Computed values

e + CoBr(CO) → Br + Co(CO)+ + 2e (dissociative ionization, gas phase)
functional: CCSD(T)//ωB97X-D3(BJ)
remark: not checked against measurements
thermochemical onset at 0 K: 11.02 eV

the gas-phase dissociative ionization e⁻ + SiCl(OSiH3) → Si(OSiH3)⁺ + Cl + 2 e⁻
functional: ωB97M-V//ωB97X-D3(BJ)
remark: not checked against measurements
thermochemical onset at 0 K: 10.82 eV